DFT results

## orthorhombic Zn2BeO3 (Imm2)
the Bethe-Salpeter equation for an X-ray absorption spectrum (on r²SCAN's bands) results
remark: at one of O's 2 sites
Bethe–Salpeter O 1s photoabsorption cross section at the lowest-energy peak: 1.71 Mb

## YInO3 (Pnma)
the Bethe-Salpeter equation for an X-ray absorption spectrum (on r²SCAN's bands) results
remark: at one of O's 2 sites
Bethe–Salpeter O 1s photoabsorption cross section at the lowest-energy peak: 2.08 Mb

## trigonal Rb2BaO2 (P-3m1)
the Bethe-Salpeter equation for an X-ray absorption spectrum (on r²SCAN's bands) results
Bethe–Salpeter O 1s photoabsorption cross section at the lowest-energy peak: 0.66 Mb

## Ta3O7F (Cmmm)
the Bethe-Salpeter equation for an X-ray absorption spectrum (on r²SCAN's bands) results
remark: at one of O's 3 sites
Bethe–Salpeter O 1s photoabsorption cross section at the lowest-energy peak: 1.17 Mb

## orthorhombic Ce(AsO4)F (Pnma)
the Bethe-Salpeter equation for an X-ray absorption spectrum (on r²SCAN's bands) results
remark: at one of O's 3 sites
Bethe–Salpeter O 1s photoabsorption cross section at the lowest-energy peak: 0.79 Mb

## triclinic AuIn3O6 (P-1)
the Bethe-Salpeter equation for an X-ray absorption spectrum (on r²SCAN's bands) results
remark: at one of O's 3 sites
Bethe–Salpeter O 1s photoabsorption cross section at the lowest-energy peak: 1.63 Mb

## rhombohedral ordered Ba0.2Sr0.8O (R-3m)
the Bethe-Salpeter equation for an X-ray absorption spectrum (on r²SCAN's bands) results
Bethe–Salpeter O 1s photoabsorption cross section at the lowest-energy peak: 1.62 Mb

## chromatite (calcium chromate(VI))
the Bethe-Salpeter equation for an X-ray absorption spectrum (on r²SCAN's bands) results
Bethe–Salpeter O 1s photoabsorption cross section at the lowest-energy peak: 2.52 Mb

## tetragonal Ba2OTe (P4/nmm)
the Bethe-Salpeter equation for an X-ray absorption spectrum (on r²SCAN's bands) results
Bethe–Salpeter O 1s photoabsorption cross section at the lowest-energy peak: 1.58 Mb

## SrZr(BO3)2 (R-3)
the Bethe-Salpeter equation for an X-ray absorption spectrum (on r²SCAN's bands) results
Bethe–Salpeter O 1s photoabsorption cross section at the lowest-energy peak: 1.13 Mb

## triclinic SrY2Si3O10 (P-1)
the Bethe-Salpeter equation for an X-ray absorption spectrum (on r²SCAN's bands) results
remark: at one of O's 10 sites
Bethe–Salpeter O 1s photoabsorption cross section at the lowest-energy peak: 1.49 Mb

## triclinic Cs2PbO2 (P-1)
the Bethe-Salpeter equation for an X-ray absorption spectrum (on r²SCAN's bands) results
remark: at one of O's 4 sites
Bethe–Salpeter O 1s photoabsorption cross section at the lowest-energy peak: 2.44 Mb

## rhombohedral ZrSnO3 (R-3)
the Bethe-Salpeter equation for an X-ray absorption spectrum (on r²SCAN's bands) results
Bethe–Salpeter O 1s photoabsorption cross section at the lowest-energy peak: 2.00 Mb